First-principles data

Within MACE-MPA-0 (machine-learned potential), PtCdInZn (space group #99) is found to have a shear modulus (Hill average) of 21.63 GPa, a Young's modulus (Hill average) of 59.85 GPa, an elastic constant C11 of 88.31 GPa, an elastic constant C12 of 76.33 GPa, an elastic constant C13 of 72.14 GPa and an elastic constant C33 of 188.2 GPa.
A sheet of MoPtS2Te2 was studied in r²SCAN, where its density of states within about 0.2 eV of the Fermi level equals 0.663 states/eV per atom.